DFT-r2SCAN run on Zn₂SnO₄ (P₄₁₂₂) doped to 1.5×10²¹ cm⁻³ with In on the Zn sublattice (6.25% of sites), supercell with periodic neutral dopants, first shell 6 O, lattice vectors of the undoped host (r2SCAN), local symmetry 2 (remark: not checked against measurements; another form is close in energy, and other methods may prefer it) finished: average bond length around In = 2.161 Å, distance from In to its closest neighboring atom = 2.115 Å, maximum In–ligand bond length = 2.213 Å, shift of In away from its nominal lattice site = 0.00 Å, mean undoped-host bond length at the substitution site = 2.123 Å, average linear lattice strain if the cell were allowed to relax = 0.607 %